Calculated properties

formula	space group	system	method	remark	result
tetragonal V3Ta2NbC6	P4mm, No. 99	-	PBEsol	-	minimum optical phonon frequency ω_min at the Γ point (imaginary modes negative) 84.85 cm^-1
rhombohedral Pb3Mg2S5	R-3m, No. 166	-	PBEsol	without LO-TO splitting	highest Γ-point phonon frequency 315 cm^-1
cubic Ca2AlTaO6	Fm-3m, No. 225	-	HSE06	-	calculated smallest direct gap 5.209 eV
orthorhombic Cd3STe2	Cmc2_1, No. 36	cell parameters taken from Hg3STe2	PBEsol	-	calculated band gap 0.7 eV
monoclinic PtV2S4Se2	C2/m, No. 12	cell parameters taken from PtNb2S4Se2	LDA	-	density of states within about 0.2 eV of the Fermi energy 0.231 states/eV per atom
tetragonal SrCaO2	P4/mmm, No. 123	-	r2SCAN	-	minimum optical phonon frequency ω_min at the Γ point (imaginary modes negative) 146.8 cm^-1
orthorhombic Fe3CoB2	Fmm2, No. 42	-	HSE06	-	volume per atom 9 A^3/atom
hexagonal CdMoN2	P6_3mc, No. 186	cell parameters taken from ZnMoN2	AM05	-	calculated band gap 0.0 eV
ScAg5	F-43m	-	r2SCAN	-	volume per atom 19 A^3/atom
tetragonal LaAgSi	I4_1md, No. 109	(001) biaxial strain, ε = +1.2%	PBEsol	-	density of states within about 0.2 eV of the Fermi energy 0.821 states/eV per atom; strain energy 2.438 meV per atom; average in-plane stress (σxx + σyy)/2 (tensile > 0) 1.361 GPa
tetragonal CsC2	I4/mmm, No. 139	-	rev-vdW-DF2	-	volume per atom 29 A^3/atom
tetragonal MgTaAu2	P4/mmm, No. 123	-	PBEsol	-	bulk modulus B 137 GPa